We ran rev-vdW-DF2//r2SCAN+rVV10 on the reaction Si2H6(g) + H* → SiH3* + SiH4(g) (exchange with a surface group; the molecule's Si atom gives one of its own H atoms to the leaving group, and takes the surface's) at a surface Si atom on H/Si(111) (surface supercell of 1.15 nm²) (remark: not checked against measurements; a higher saddle may lie on the way) and found that its E<sub>a</sub> (relative to the adsorbed state) is 1.63 eV, its E<sub>TS</sub> relative to separated reactants is 1.40 eV, its reverse barrier from the adsorbed products is 1.87 eV and its maximum uphill energy along the full pathway through desorption, from any state to any later one is 1.63 eV.
When the etch step (*O)TiF3 + HF(g) → *OH + TiF4(g) (HF breaking the last Ti-O back bond; once the site has reacted with 2 HF; Ti in place of the reacting Si atom; the site also has a dative bond to *OH) on α-cristobalite SiO2(101) with 4.9 single silanols per nm² (1.63 nm² cell) is calculated with r2SCAN+rVV10 (remark: this method missed its lab check on barriers; a higher saddle may lie on the way), the forward barrier from the adsorbed state is 0.88 eV, the TS energy relative to isolated reactants is 0.30 eV and the reverse barrier from the adsorbed products is 0.51 eV.